We ran r2SCAN+rVV10 on C$_{13}$H$_{14}$BN$_3$O [P1, No. 1] and found that its quadrupole coupling size (O) is 9.85 MHz and its highest NQR line (O) is 2.72 MHz.
When MnCr$_2$Se$_3$S [Cm, No. 8] is calculated with r²SCAN, the quadrupole coupling size (S) is 2.53 MHz and the highest NQR line (S) is 1.40 MHz.
We ran r²SCAN on Au4ZnAl [C2/c] and found that its quadrupole coupling size (Al) is 3.05 MHz and its highest NQR line (Al) is 0.898 MHz.
When HfNi$_2$ZnSb$_2$ [I$\bar{4}$2d, No. 122] is calculated with r²SCAN, the quadrupole coupling size (Ni) is 3.42 MHz, the highest NQR line (Ni) is 1.89 MHz, the field gradient Vzz (Zn) is 0.22 ×10²¹ V/m², the field gradient's asymmetry (Zn) is 0.00, the quadrupole coupling size (Zn) is 0.653 MHz and the highest NQR line (Zn) is 0.196 MHz.
We ran r2SCAN+rVV10 on BaCrTe$_3$ [Pbcm, No. 57] and found that its quadrupole coupling size (Cr) is 2.39 MHz and its highest NQR line (Cr) is 1.27 MHz.
When Nb$_2$IrB$_2$ [Immm, No. 71] is calculated with r²SCAN, the quadrupole coupling size (B) is 0.306 MHz and the highest NQR line (B) is 0.161 MHz.
We ran r²SCAN on Hf$_2$ZrTiN [P4/mmm, No. 123] and found that its quadrupole coupling size (Zr) is 49.8 MHz, its highest NQR line (Zr) is 14.9 MHz, its field gradient Vzz (Ti) is -0.76 ×10²¹ V/m², its field gradient's asymmetry (Ti) is 0.00, its quadrupole coupling size (Ti) is 4.51 MHz and its highest NQR line (Ti) is 0.967 MHz.
We ran r²SCAN on CsBe$_2$P$_3$O$_{10}$ [C2/c, No. 15] and found that its quadrupole coupling size (Be) is 0.212 MHz and its highest NQR line (Be) is 0.111 MHz.
When Li$_2$Mn$_3$CrO$_8$ [C2/m, No. 12] is calculated with r2SCAN+U, the quadrupole coupling size (Cr) is 6.29 MHz and the highest NQR line (Cr) is 3.56 MHz.
When Na$_2$CrSbTe$_4$ [P2/m, No. 10] is calculated with r2SCAN+rVV10, the quadrupole coupling size (Sb) is 34.7 MHz and the highest NQR line (Sb) is 10.3 MHz.
We ran r2SCAN+U on KGdNiO$_3$ [Cmcm, No. 63] and found that its quadrupole coupling size (Gd) is 648 MHz, its highest NQR line (Gd) is 343 MHz, its field gradient Vzz (Ni) is -14.3 ×10²¹ V/m², its field gradient's asymmetry (Ni) is 0.33, its quadrupole coupling size (Ni) is 56.2 MHz and its highest NQR line (Ni) is 28.6 MHz.
We ran r²SCAN on EuBi$_2$O$_4$I [P4/mmm, No. 123] and found that its quadrupole coupling size (O) is 4.14 MHz, its highest NQR line (O) is 1.14 MHz, its field gradient Vzz (I) is 11.9 ×10²¹ V/m², its field gradient's asymmetry (I) is 0.00, its quadrupole coupling size (I) is 197 MHz and its highest NQR line (I) is 59.2 MHz.
When Sr$_3$Mn$_2$GaO$_9$ [P$\bar{3}$m1, No. 164] is calculated with r2SCAN+U, the quadrupole coupling size (Ga) is 0.245 MHz and the highest NQR line (Ga) is 0.122 MHz.
When Sr(NH3)2I2 [C2/m] is calculated with r2SCAN+rVV10, the quadrupole coupling size (N) is 3.52 MHz, the highest NQR line (N) is 2.66 MHz, the field gradient Vzz (I) is -8.16 ×10²¹ V/m², the field gradient's asymmetry (I) is 0.33, the quadrupole coupling size (I) is 136 MHz and the highest NQR line (I) is 39.9 MHz.
We ran r2SCAN+rVV10 on BiAsS$_3$ [Pnma, No. 62] and found that its quadrupole coupling size (As) is 119 MHz and its highest NQR line (As) is 59.5 MHz.
When SrCaYBiO$_6$ [P$\bar{1}$, No. 2] is calculated with r²SCAN, the quadrupole coupling size (Ca) is 3.45 MHz and the highest NQR line (Ca) is 0.735 MHz.
We ran r2SCAN+rVV10 on Ag$_2$CdI$_4$ [I$\bar{4}$2m, No. 121] and found that its quadrupole coupling size (I) is 363 MHz and its highest NQR line (I) is 96.3 MHz.
We ran r2SCAN+rVV10 on AsN2Se2 [C2/m] and found that its quadrupole coupling size (N) is 5.65 MHz, its highest NQR line (N) is 4.25 MHz, its field gradient Vzz (Se) is -3.02 ×10²¹ V/m² and its field gradient's asymmetry (Se) is 0.02.
When Ba$_2$ZnAsP [Pmmn, No. 59] is calculated with r2SCAN+rVV10, the quadrupole coupling size (Zn) is 36.8 MHz, the highest NQR line (Zn) is 11.0 MHz, the field gradient Vzz (As) is 11.9 ×10²¹ V/m², the field gradient's asymmetry (As) is 0.58, the quadrupole coupling size (As) is 89.3 MHz and the highest NQR line (As) is 47.0 MHz.
When Ba$_2$Zn$_2$Al$_3$ [C2/m, No. 12] is calculated with r²SCAN, the quadrupole coupling size (Zn) is 16.8 MHz and the highest NQR line (Zn) is 4.58 MHz.
We ran r2SCAN+rVV10 on Ba2InGaS5 [Cmc21] and found that its quadrupole coupling size (Ga) is 18.7 MHz and its highest NQR line (Ga) is 9.75 MHz.
When Hf$_2$ZnSb [P2$_1$/m, No. 11] is calculated with r²SCAN, the quadrupole coupling size (Sb) is 62.2 MHz and the highest NQR line (Sb) is 16.9 MHz.
We ran r²SCAN on KSrPtO$_3$ [C2/m, No. 12] and found that its quadrupole coupling size (Sr) is 21.5 MHz and its highest NQR line (Sr) is 3.30 MHz.
When quadruple perovskite Cs$_4$Bi$_2$MnCl$_{12}$ is calculated with r2SCAN+U+rVV10, the quadrupole coupling size (Mn) is 0.488 MHz and the highest NQR line (Mn) is 0.146 MHz.